formula, symmetry, system, method, remark, result
amorphous InGaZnO4, -, "O atom (bonded to 1 In, 1 Ga and 1 Zn at 1.84 to 2.07 Å), sample 2, generated by quenching, no defect introduced", LAK on r2SCAN geometries, such values missed their lab check; a learned potential made the glass, ¹⁷O quadrupole coupling C_Q (eQV_zz/h) 3.99 MHz
am-SiO2 with a surface concentration of 4.1 Si-CH3 moieties per nm², -, "O atom (in O2; bonded to O, and to C of the surface) of reacted O2 (turned into CH3O2 (with CH3 from the slab, on Si)), 0.69 nm⁻² coverage", r2SCAN ΔSCF on r2SCAN+rVV10 geometries, "not checked against measurements; one small patch, and a learned potential made the glass; other products may be lower", O 1s initial-state shift vs. O bound to 2 H in H2O(g) 2.00 eV
uncovered (110) face of molybdenum, -, "surface Mo atom (bonded to 10 Mo, and to O of the adsorbate; level with the adsorbate-free surface's top heavy atom; one of 2 alike) beside reacted H2O (split into OH (on Mo) and H (on Mo)), 0.89 nm⁻² coverage", RPBE ΔSCF on r2SCAN+rVV10 geometries, other products may be lower, Mo 3d5/2 core-level binding energy relative to EF (calibrated against one experimental peak) 227.80 eV; ΔEB(Mo 3d5/2) relative to the substrate line -0.10 eV
tetragonal Au4Lu, "I4/m, No. 87", r²SCAN geometry, r2SCAN + Boltzmann transport with a constant mean free path, this method missed its lab check, Hall carrier density at 295 K from the absolute value of the average Hall coefficient 2.73 ×10²² cm⁻³; 295 K Hall mobility per nm of MFP 1.41 cm²/Vs
"O-deficient, Sc-doped monoclinic Hf0.5Zr0.5O2 (P21/c), 6.25% of cation sites holding Sc and 1.56% of O sites empty for charge neutrality", -, "film constrained in plane to the (001) net of the polar phase, biaxially strained by -2%, own lowest-energy orientation, alloy modeled by one Hf15Zr15Sc2O63 SQS", PBEsol, not checked against measurements, "one third of the trace of the static dielectric tensor at fixed strain 18.2; clamped out-of-plane static dielectric constant with the long axis normal to the film and the 2-fold axis in-plane 15.8; tr(ε∞)/3 5.12; smallest principal component of the clamped static dielectric tensor 15.5; intermediate principal component of the static permittivity tensor (clamped) 19.2; ε_max^S (static, largest principal value) 20.0"
"beta-Si3N4 (0001) surface, 6.0 NH2/nm² + 6.0 NH/nm²", -, "reaction N-H* + SiMe3(NHSiMe3) → N-SiMe3* + SiMe3(NH2) (first ligand exchange), lateral cell area of 1.50 nm²", rev-vdW-DF2//r2SCAN+rVV10, r2SCAN+rVV10 missed its lab check on barriers, "transition-state energy relative to the adsorbed state 2.06 eV; transition-state energy relative to the separated reactants 1.51 eV; Eb,rev referenced to the adsorbed products 2.11 eV; overall reaction barrier, maximum energy rise from any state to a subsequent state, including product desorption 2.06 eV"
pristine TiN(100), -, "reaction HfCl4 → HfCl3* + Cl* at a full inhibitor layer of butanethiol (bound by BuSH → C4H9S* + ½ H2; 5.6 per nm²), cell footprint 1.78 nm², gas pressure set to 10 Pa", transition-state theory on r2SCAN+rVV10, "not checked against measurements; from a constrained structure, not a true saddle; the inhibitors move aside, over an unknown barrier; the reference layer relaxed to a lower form; the top may be a constrained point on the way into the layer; with estimated vibrations", "Arrhenius activation energy for reaction from the adsorbed state (250 °C) 2.46 eV; log10 of the frequency factor for reaction of the adsorbed molecule in s⁻¹ at 250 °C 11.6; log k (base 10, k in s⁻¹) for the surface reaction from the adsorbed state at 250 °C -12.1; log10 of the reaction probability per impingement at T = 250 °C -26.5"
H_ad on free-standing ML GaTe, -, -, HSE06, the same atoms are lower as another defect; not checked against measurements, binding energy of the free neutral atom to the sheet (positive if bound) 0.42 eV
3C-SiC, "F-43m, No. 216", "Co_C center, q = +1, Co relaxed off-site to a vacancy–interstitial-like geometry, no electron–phonon scattering, defect density 1e20 cm⁻³", HSE06 (partly with r2SCAN force constants) + T-matrix and Boltzmann transport, "the same calculation in r2SCAN missed its lab check on dopants that give free carriers; the defect's scattering is probably a little low; may not be converged in the phonon mesh; from a small supercell, whose images affect the defect strongly; rough, as a distortion around the defect is nearly unstable", lattice contribution to the thermal conductivity at 200 K 194 W/m·K; lattice contribution to the thermal conductivity at 400 K 135 W/m·K; lattice contribution to the thermal conductivity at 600 K 106 W/m·K
pristine TiN(100) compared to amorphous Si3N4 bearing NH2 (4.3 nm⁻²) and NH (4.3 nm⁻²), -, "initial uptake of RuO4 after the inhibitor CF3COOH (100 Pa; a layer with a one-molecule gap in each cell wherever it stays), precursor partial pressure 10 Pa", transition-state theory on rev-vdW-DF2//r2SCAN+rVV10 (no better than guessing on published processes), "this method missed its lab check on sticking probabilities; first steps on ideal surfaces, not a film's selectivity; one patch of a glass that a learned potential made; the slab has a lower form; this approach missed its lab check on selectivity; uptake on Si3N4 is rough; uptake on TiN(100) is rough", log10 of the uptake rate on TiN(100) over that on Si3N4 at 150 °C 54.6; log10 of the uptake rate on TiN(100) over that on Si3N4 at 250 °C 44.8; log10 of the uptake rate on TiN(100) over that on Si3N4 at 350 °C 38.1
gas-phase dissociation Hdmap → (CH3)2NCH2CHCH3 + OH, -, parent molecule: 1-dimethylamino-2-propanol, r2SCAN-D4//ωB97X-D3(BJ), not checked against measurements, bond dissociation energy (BDE) at 0 K 3.82 eV
(2×2)-O_hcp/Ru(0001) at θ_O = 0.25, -, "surface Ru atom (bonded to 9 Ru, and to Si of the adsorbate; 1.2 Å below the adsorbate-free surface's top heavy atom) beside reacted SiI4 (split into ISi (on O and Ru) and 3 × I (on Ru)), 0.99 nm⁻² coverage", r2SCAN ΔSCF on r2SCAN+rVV10 geometries, "its lab check passed, but had no case like this; other products may be lower", Ru 3d5/2 core-level binding energy relative to EF (calibrated against one experimental peak) 279.77 eV; ΔEB(Ru 3d5/2) relative to the substrate line -0.23 eV; ΔBE_initial(Ru 3d5/2) vs. substrate peak -0.28 eV; screening component of the substrate-referenced ruthenium 3d5/2 binding-energy shift 0.05 eV
gaseous Al(OH2), -, name: aquaaluminium, PBE0-D3(BJ)//ωB97X-D3(BJ), not checked against measurements; a structure keeps a stray imaginary mode; the neutral has a lower form, IE_v 5.21 eV; adiabatic ionization energy (AIE) 5.19 eV; AEA (anion rearranges) 2.66 eV
Cl adatom on Ir(111) precovered with 7.8 Cl atoms per nm², -, lateral cell area: 1.03 nm², RPBE//rev-vdW-DF2, the same calculation in rev-vdW-DF2 missed its lab check on clean surfaces; the search may have missed a lower arrangement of the layer, adsorption energy E_ads (negative = bound) -1.54 eV; adsorption energy penalty vs. the clean surface (positive = weaker binding) 1.03 eV
vacant O site in amorphous In–Ga–Zn oxide (In:Ga:Zn = 2:3:1), -, "sample #2, 174 atoms", HSE06, a learned potential made the glass; not checked against measurements; corrected for the glass's own relaxation, "effective long-range hopping barrier with the deepest site as energy zero, charge +2 1.88 eV"
reaction of adsorbed IrCl3 with adsorbed SiH3 to give adsorbed IrCl2 and SiH3Cl on silicon-terminated IrSi(011) (lattice constants b < a < c), -, -, rev-vdW-DF2, "this method missed its lab check; a bond is so stretched that an adsorbate may be little more than its pieces; the path may rise further; the path may not begin at the reactant's pose; only an estimate, as no saddle converged; the top lies below the separated reactants or products", activation barrier from reactants adsorbed at infinite separation -0.10 eV
the gas-phase dissociation C2F3I → CF2CI + F, -, parent molecule: trifluoroiodoethylene, PBE0-D3(BJ)//ωB97X-D3(BJ), not checked against measurements, bond dissociation energy (BDE) at 0 K 4.81 eV
isolated Nb⁰–Mo⁰ atom pair, -, "interaction energy as a fraction of the bare internuclear repulsion, lowest state identified", scalar-relativistic r2SCAN, not checked against measurements, screening function at r = 1.3 Å 0.00182; screening function at r = 1.4 Å 0.00102; screening function at r = 1.5 Å 0.000485; screening function at r = 1.6 Å 0.000146; screening function at r = 1.8 Å -0.000155; screening function at r = 2 Å -0.000242
Hf-doped SrTiO3 perovskite (1 Hf replacing Ti per 4 f.u.), -, "(111) film clamped to the lattice of SrRuO3, space group P1, pseudocubic axes a ≤ b ≤ c", r2SCAN+rVV10, "not checked against measurements; for one orientation of the dopants; the cell is polar, so this may be a frozen ferroelectric's response; omits the quantum motion that keeps real SrTiO3 non-polar; includes local shifts around the defects", P_ionic from formal oxidation states 7.8 μC/cm2
gas-phase ion-pair formation e⁻ + Et2O → CH3CHOCH2CH3⁺ + H⁻ + e⁻, -, parent molecule: diethyl ether, B2GP-PLYP-D3(BJ)//ωB97X-D3(BJ), not checked against measurements, thermodynamic energy threshold E_thr at 0 K 9.49 eV
"(0001) surface of fluorinated α-Al2O3, 10.2 F atoms/nm²", -, "reaction Al* + 3 F* + 3 Zn(C2H5)2(g) → Al vacancy + Al(C2H5)3(g) + 3 ZnF(C2H5)(g) at a top Al atom (originally bonded to 3 F and 3 O), surface: rebuilt, cell area: 1.37 nm²", rev-vdW-DF2//r2SCAN+rVV10, "r2SCAN+rVV10 missed its lab check on which materials etch; the starting site has a lower form; the surface has many rebuilt forms, and lower ones may exist", total reaction energy per atom removed 6.22 eV
gas-phase reaction AlMe2(vinyl) → AlHMe2 + C2H2, -, -, ωB97M-V//PBE0-D3(BJ) in PySCF, not checked against measurements, single-step enthalpy barrier at 298 K 191.5 kJ/mol
vacuum-separated HfO2 (010) slab containing 6 cation planes and constructed from the non-centrosymmetric orthorhombic structure (space group Pca2_1), -, "polar axis ∥ c, biaxial strain ε = +1.5%, uncapped", r2SCAN+rVV10, not checked against measurements; it may have no barrier to the lower form; only metastable; the k-mesh can miss a band edge, Eea relative to the bulk conduction-band edge (mean of both sides) 3.06 eV
NbSi2, P6222, "interstitial Nb, Nb-Si dumbbell on Si's site, oriented about ⟨2-12⟩", RPBE + dilute-defect thermodynamics, not checked against measurements, "apparent defect formation energy at 300 °C, stoichiometric composition 5.67 eV; Arrhenius formation energy at 300 °C in Nb-rich material (0.2 at.% excess Nb) 3.50 eV; Arrhenius formation energy at 300 °C in Si-rich material (0.2 at.% excess Si) 7.73 eV"
CF3C⁻ formation by gas-phase elimination of atomic O from CF3CO⁻, -, parent molecule: trifluoroacetyl radical, ωB97M-V//ωB97X-D3(BJ), not checked against measurements, ΔE_diss(0 K) 7.10 eV
hexagonal Hf, "P6_3/mmc, No. 194", "diffusion of interstitial N, direction of maximum diffusivity, only weakly anisotropic, in 1 bar NH3 + 1 bar H2, extrapolated from the dilute limit ignoring compound formation", PBEsol + harmonic transition-state theory on rescaled r2SCAN geometries and vibrations, "the same calculation in r2SCAN missed its lab check on diffusivities; beyond the dilute limit, so only a formal value", "log10 P (permeability in atoms/m/s, T = 100 °C) 29.9; log10 P (permeability in atoms/m/s, T = 400 °C) 27.2; log10 P (permeability in atoms/m/s, T = 800 °C) 26.2"
a-InGaO (In:Ga = 1:2), -, nearest metal to an H on metal at interstitial H (charge -1), LAK ΔSCF on r2SCAN geometries, "not checked against measurements; a learned potential made the glass; without the cell's charged background, about 0.2 eV higher per unit of positive charge; some sites include a lasting rearrangement of the glass; most sites probably have a lower form", average Ga 2p chemical shift at 4 gallium sites from the mean gallium binding energy in the defect-free film -0.40 eV; Ga 2p BE shift vs. the defect-free film's Ga mean (lowest of 4 Ga sites) -0.65 eV; XPS binding-energy shift of Ga 2p from the gallium average in the defect-free film (highest value among 4 sites where the probed atom is Ga) 0.01 eV; average In 3d chemical shift at 4 indium sites from the mean indium binding energy in the defect-free film -0.21 eV; In 3d BE shift vs. the defect-free film's In mean (lowest of 4 In sites) -0.75 eV; XPS binding-energy shift of In 3d from the indium average in the defect-free film (highest value among 4 sites where the probed atom is In) 0.31 eV
reaction Co(Me-amd)* → Co(CH3NC(CH3)NCH2)* + H* on Al/Co-terminated CoAl(110), -, "Me-amd: N,N'-dimethylacetamidinate", harmonic transition-state theory on r2SCAN+rVV10//rev-vdW-DF2, the same calculation in rev-vdW-DF2 missed its lab check on barriers; the energy of spin polarization is rev-vdW-DF2's; the program warned about an electronic state; the slab's lower magnetic state isn't used, "log10 kb (s⁻¹ per site, unit coverages) at 300 °C 2.4"
permingeatite (Cu3SbSe4), -, r²SCAN geometry, r2SCAN, -, ballistic conductance per unit area across the (001) plane 0.119 ×10¹⁵ S/m²; ballistic conductance per unit area across the (100) plane 0.154 ×10¹⁵ S/m²; ballistic conductance per unit area across the (110) plane 0.156 ×10¹⁵ S/m²; ballistic conductance per unit area across the (101) plane 0.147 ×10¹⁵ S/m²; ballistic conductance per unit area across the (111) plane 0.151 ×10¹⁵ S/m²
C, Fd-3m, "K on C's site, charge +1, 2 unpaired electrons, no free-carrier scattering, 1e20 defects/cm³", r2SCAN + T-matrix and Boltzmann transport, this method missed its lab check on dopants that give free carriers; leaves out scattering by the defect's spin or reorientation, phonon thermal conductivity at 300 K with the defect's mass mismatch but unchanged force constants 820 W/m·K; LTC at 300 K with the defect modelled solely by changes in interatomic force constants 646 W/m·K
bare (100)-oriented germanium surface with asymmetric dimers in a primitive (2×2) pattern, -, "N atom (in C3H8N; bonded to 2 C, and to Ge of the surface) of the adsorbed product of the step Hf(NEtMe)4 → Hf(NEtMe)3* + NEtMe*, 0.78 nm⁻² coverage", r2SCAN ΔSCF on r2SCAN+rVV10 geometries, "its lab check passed, but had no case like this; the product may have lower forms", "EB(N 1s) (adsorbate-free surface E_vac = 0, calibrated to one experimental line) 402.45 eV"
isolated Mo⁰–I⁰ atom pair, -, "lowest potential curve found, separated-atom asymptote set to zero", scalar-relativistic ωB97M-V, not checked against measurements, interaction energy ΔE_int at 2.4 Å -2.465 eV